{"compound": "reaction Ti(cyclo[CCHCHCHCHCH])* → Ti* + cyclo[CCHCHCHCHCH]* on Si-terminated TiSi(210) (axes b < c < a)", "method": "rev-vdW-DF2", "remark": "this method missed its lab check", "activation barrier relative to the adsorbed reactant [eV]": 2.17}
{"compound": "the aqueous equilibrium [Cu(H2O)4]⁺ + C4H4NO2⁻ ⇌ [Cu(C4H4NO2)(H2O)] + 3 H2O", "system": "ligand, in any protonation state: succinimidate", "method": "r²SCAN-D4/SMD//B3LYP-D4 with 12 explicit outer waters", "remark": "the same calculation in ωB97M-V/SMD missed its lab check; the method's mean absolute error on like measurements is 1.9 log units; a structure keeps a stray imaginary mode", "common logarithm of the equilibrium binding constant at 25 °C": 11.1}
{"compound": "O at the Σ5 (310)[001] symmetric tilt grain boundary in fcc Al", "system": "most stable site, one solute atom per 1.01 nm²", "method": "r2SCAN meta-GGA", "shortest O-Al distance from the solute [Å]": 1.86, "oxygen solute atomic volume from Voronoi analysis [Å^3]": 10.8}
{"compound": "the reaction CH3C(O)NCH2* → CH3C(O)NCH* + H* on Ru(10-15)", "method": "harmonic transition-state theory on r²SCAN+rVV10//rev-vdW-DF2", "remark": "the same calculation in rev-vdW-DF2 missed its lab check on barriers", "log₁₀ of the forward rate constant kf (s⁻¹) at 200 °C": 8.2, "log₁₀ of the forward rate constant kf (s⁻¹) at 300 °C": 9.0, "log₁₀ of the forward rate constant kf (s⁻¹) at 400 °C": 9.5, "log10 of the reverse rate coefficient in s⁻¹ per surface site at 300 °C, for unit coverages of the reacting species": 7.9, "reactive sticking coefficient at 300 °C (log10)": 0.0}
{"compound": "C", "space_group": "Fd-3m", "system": "Cu on C's site, charge -1, spin 1, about C2v symmetry, nucleus: Cu with 8 C at 1.76 to 2.49 Å, part of the defect and with the most spin", "method": "PBEsol on HSE06 geometries", "remark": "not checked against measurements", "⁶³Cu quadrupole coupling constant CQ [MHz]": 103}
{"compound": "copper dialuminide", "space_group": "I4/mcm, #140", "system": "randomly distributed C interstitials, 6.2 for every 100 atomic sites of the perfect crystal", "method": "DFT (PBEsol)", "typical C–C NN distance [Å]": 4.29, "typical shortest C–Cu distance for each C atom [Å]": 2.70, "typical shortest C–Al distance for each C atom [Å]": 1.96, "typical Cu–Cu NN distance [Å]": 2.42, "typical shortest Cu–Al distance for each Cu atom [Å]": 2.49, "typical Al–Al NN distance [Å]": 2.71}
{"compound": "reaction of adsorbed N2H4 with adsorbed F to give adsorbed NH2NH and adsorbed HF on Ir(111) pre-covered with 7.8 F atoms per nm²", "system": "slab area 1.03 × 10⁻¹⁴ cm² per cell", "method": "rev-vdW-DF2", "remark": "this method missed its lab check on clean surfaces' barriers", "ΔEa,app (covered − clean), with gas-phase reference states [eV]": -1.37}
{"compound": "reaction AlH3(N(CH3)3)* → AlH2(N(CH3)3)* + H* on Mo(110) precovered with 5.3 Br per nm²", "system": "slab area 1.12 × 10⁻¹⁴ cm² per cell", "method": "harmonic transition-state theory on RPBE//rev-vdW-DF2", "remark": "the layer rearranges into a higher form than its reference, and a lower one may exist; may be too fast, as any rise to the separated fragments isn't counted", "log10 of the reactive sticking probability at 300 °C, assuming no blocking by the layer": 0.0}
{"compound": "Si(110), with one H on each top Si atom, after replacing 7.2 H per nm² by Cl", "system": "1.25 nm² cell", "method": "RPBE//r²SCAN+rVV10", "remark": "r2SCAN+rVV10 missed its lab check on level shifts", "change in vacuum level on surface modification, aligned to the potential in the slab interior [eV]": 1.00}
{"compound": "TiN(001)/m-HfO2(010)/TiN(001) stack with 7.5 extra O atoms per nm²", "system": "model's 28 N atoms bonded to five Ti in the electrode in a stack", "method": "PBEsol on r²SCAN geometries", "remark": "atoms' shifts narrowly missed their lab check; one small model of the interface", "mean N 1s XPS binding-energy shift (initial-state approximation, referenced to the mean line position inside the electrode) [eV]": -0.71, "lowest N 1s binding energy shift in the initial-state approximation, relative to the average binding energy in the electrode interior [eV]": -1.03, "maximum initial-state N 1s core-level shift relative to the mean line inside the electrode [eV]": -0.32}
{"compound": "wurtzite zinc oxide", "space_group": "P6_3mc, #186", "system": "nitrogen-for-oxygen substitution, charge +1, spin 1, about C1 symmetry, nucleus: Zn with 3 O at 1.93 to 1.96 Å and 1 N at 2.01 Å, 2.01 Å from the atom with the most spin, mean of 2 alike", "method": "DD-PBE0 on HSE06 geometries", "remark": "this charge is never the stable one; the isotropic part lacks core polarization", "⁶⁷Zn isotropic hyperfine interaction A_iso [MHz]": -18.0, "axial hyperfine parameter b(⁶⁷Zn) (where A∥ = a + 2b) [MHz]": 2.40}
{"compound": "titanium nitride", "space_group": "Fm-3m, #225", "system": "(9 -1 1) facet, vicinal of (100), no reconstruction, lowest-energy step termination at mid-range μ in PBEsol, lowest CN = 3 (N), N step excess of +0.5 atoms per period over bulk and terrace contributions", "method": "r²SCAN+rVV10 on rescaled PBEsol geometries", "remark": "not checked against measurements", "E_vac − EF [eV]": 3.49}
{"compound": "electron-impact fragmentation of CoBr(CO)2 gas into the anion CoBr(CO)⁻ and the cation CO⁺", "method": "r²SCAN-D4//ωB97X-D3(BJ)", "remark": "not checked against measurements", "thermochemical onset at 0 K [eV]": 13.10}
{"compound": "β-Si3N4", "space_group": "P63/m", "system": "Ge on Si's site next to O on N's site, charge +1, on the N site with 3 Si at 1.73 Å", "method": "r2SCAN meta-GGA", "remark": "such values missed their lab check", "initial-state N 1s core-level binding energy shift relative to the pristine crystal for an atom 2.2 Å from the defect center [eV]": 0.93, "initial-state N 1s BE shift vs. the perfect crystal (avg. of 2 atoms, 2.3 Å from defect center) [eV]": 0.92, "initial-state Si 2p BE shift vs. the perfect crystal (avg. of 2 atoms, 2.4 Å from defect center) [eV]": 1.19, "initial-state N 1s core-level binding energy shift relative to the pristine crystal for an atom 2.8 Å from the defect center [eV]": 0.81, "initial-state N 1s BE shift vs. the perfect crystal (avg. of 2 atoms, 3.0 Å from defect center) [eV]": 0.57, "initial-state Si 2p core-level binding energy shift relative to the pristine crystal for an atom 3.1 Å from the defect center [eV]": 0.44}
{"compound": "gaseous WCl2(OH)", "system": "name: dichloro(hydroxo)tungsten", "method": "CCSD(T)//ωB97X-D3(BJ)", "remark": "not checked against measurements; a ground state's spin is unsure", "adiabatic ionisation energy [eV]": 7.69, "AEA [eV]": 1.36, "vertical electron detachment energy of the anion [eV]": 1.44}
{"compound": "polar o-HfO2 co-doped with cation-site Sc (12.5%) and anion-site F (6.25%)", "system": "fully relaxed, one Hf28Sc4O60F4 SQS, lowest unconstrained polarization switching pathway found for 32 f.u.", "method": "r2SCAN meta-GGA", "remark": "not checked against measurements", "activation barrier for ferroelectric switching [meV per formula unit]": 52.5}